{"compound": "amorphous InGaZnO4 of low density (5.24 g/cm³)", "system": "O atom (bonded to 3 In and 1 Zn; 3.31 Å from the defect) at an O vacancy holding two H (charge +2; as one H on metal and a hydroxyl; the missing O was bonded to 1 In, 1 Ga and 1 Zn; nearest metals Ga at 1.6 Å, Zn at 2.0 Å, Zn at 3.0 Å, In at 3.0 Å and In at 3.6 Å)", "method": "LAK on r2SCAN geometries", "remark": "such values missed their lab check; a learned potential made the glass", "¹⁷O C_Q [MHz]": 2.46}
{"compound": "amorphous In-Ga-Zn oxide (In:Ga:Zn = 1:3:6)", "system": "O atom (bonded to 1 In, 1 Ga and 2 Zn; 3.67 Å from the defect) at an O vacancy (charge +2; the missing O was bonded to 2 Ga and 1 Zn; nearest metals Ga at 1.8 Å, Zn at 2.0 Å, Ga at 2.7 Å, Zn at 3.0 Å and Zn at 3.5 Å)", "method": "HSE06 on r2SCAN geometries", "remark": "such values missed their lab check; a learned potential made the glass; includes a lasting rearrangement of the glass", "¹⁷O C_Q [MHz]": 2.19}